{"compound": "thermal ALD of Ni on Ni(111) from Ni(CH2CHCH2)2, then (CH3)3CNH2", "system": "doses: 10 Pa for 2 s then 100 Pa for 10 s, with 5 s purges", "method": "a mean-field microkinetic model on optB88-vdW//rev-vdW-DF2 (worse than guessing on published processes)", "remark": "this model missed its lab check; the model has no sink for the precursor's carbon, so any that stays limits growth; no growth of Ni, with solid C favoured; that may be false, as this functional puts deposition too far uphill", "net Ni gain per ALD cycle at a substrate temperature of 100 °C [atoms/nm²]": 0.0069, "net Ni gain per ALD cycle at a substrate temperature of 200 °C [atoms/nm²]": 0.00, "net Ni gain per ALD cycle at a substrate temperature of 300 °C [atoms/nm²]": 0.085}